Simulation summary

| formula | space group | method | result |
|---|---|---|---|
| trigonal W2MoSe4S2 | P3m1 | r2SCAN+rVV10 | 3p orbital population per S atom (occupied states) 4.3; normalized first moment of the occupied S 3p projected density of states about the VBM -4.15 eV |
| orthorhombic Ra2Au | Pnnm | r2SCAN meta-GGA | 5d orbital population per Au atom (occupied states) 9.8; band center ε_5d − EF of occupied Au states -4.80 eV |
| orthorhombic La3Pd2Ag3 | Cmcm | r2SCAN meta-GGA | 4d orbital population per Ag atom (occupied states) 9.7; band center ε_4d − EF of occupied Ag states -5.15 eV |
| orthorhombic RbPuSbO6 | Imma | r2SCAN meta-GGA | 5s orbital population per Sb atom (occupied states) 0.7; normalized first moment of the occupied Sb 5s projected density of states about the VBM -8.63 eV; 5p orbital population per Sb atom (occupied states) 1.0; normalized first moment of the occupied Sb 5p projected density of states about the VBM -5.29 eV; 2p orbital population per O atom (occupied states) 4.7; normalized first moment of the occupied O 2p projected density of states about the VBM -2.91 eV |